{"formula": "OH-terminated m-HfO2(-111) (terminal OH: 2.3 nm⁻², bridging OH: 2.3 nm⁻²)", "case": "surface Hf atom (bonded to 6 O, and to Si of the adsorbate; 1.8 Å below the adsorbate-free surface's top heavy atom) beside intact adsorbed SiF2, surface coverage 0.76 nm⁻²", "xc": "HSE06 ΔSCF on r²SCAN+rVV10 geometries", "remark": "its lab check passed, but had no case like this; less sure for a transition metal in a compound", "core-level Hf 4f7/2 binding-energy shift (relative to the substrate's own line) [eV]": -0.15}